First-principles data

Calculations on BaK$_2$O$_2$ (P-3m1) with r2SCAN+rVV10 yield a formation energy per atom of -1.82 eV atom⁻¹.
With r2SCAN, we obtain for Al$_2$PtMg$_3$Y$_3$ (P-62m) a formation energy per atom of -0.57 eV atom⁻¹.
Calculations on Mn$_3$LiF$_7$ (Cmcm) with r2SCAN+U yield a formation energy per atom of -2.93 eV atom⁻¹.
Calculations on Fe4Ni15Cu (P4/mmm) with r2SCAN yield a formation energy per atom of -0.10 eV atom⁻¹.
Calculations on MnIrPtAl (I-4m2) with r2SCAN yield a formation energy per atom of -0.83 eV atom⁻¹.
With r2SCAN+rVV10, we obtain for DyErCl6 (C2) a formation energy per atom of -2.68 eV atom⁻¹.
With r2SCAN, we obtain for PtNi$_3$Sr$_2$Sb$_4$ (P-4m2) a formation energy per atom of -0.64 eV atom⁻¹.
Calculations on Pd4Pt4Cu (I4/mmm) with r2SCAN yield a formation energy per atom of -0.05 eV atom⁻¹.
Calculations on TiCu5 (F-43m) with r2SCAN yield a formation energy per atom of -0.01 eV atom⁻¹.
Calculations on Zn$_{17}$Mg$_2$ (R-3m) with r2SCAN yield a formation energy per atom of -0.02 eV atom⁻¹.
Calculations on Zn$_3$Pt$_4$Ti$_2$ (C2/m) with r2SCAN yield a formation energy per atom of -0.79 eV atom⁻¹.
With r2SCAN, we obtain for Ir$_3$Te$_4$Se$_2$ (C2/m) a formation energy per atom of -0.37 eV atom⁻¹.